LaSiAs3 (Pna2_1) | r²SCAN | bulk modulus: 57 GPa
Y2SeS (R-3m) | r²SCAN | average Bader charge of Y: 1.70 e | average Bader charge of Se: -1.55 e | average Bader charge of S: -1.85 e